First-principles data

crystal & symmetry & theory & remark & absorption threshold for vertical transitions at α = 1 μm⁻¹ [eV] & computed optical absorption onset relative to E$_g$ [eV] & absorption threshold for vertical transitions at α = 10 μm⁻¹ [eV] & direct absorption coefficient at 589 nm [per μm] & ideal solar conversion efficiency of a 0.5 micron thick PV cell without phonon-assisted absorption [%] \\
\hline
Ca1 Cl6 Cs1 Er1 & P312, No. 149 & r2SCAN+rVV10 shifted to the HSE06 gap & 4f levels left out & 7.17 & 0.06 & 7.28 & 0.00 & 0.0 \\